With derived from the RPA on a second structure type (on r²SCAN's orbitals), we obtain for HNZr [No. 62] an absolute RPA energy difference from the ZrBeSi-type form of 71 meV per atom.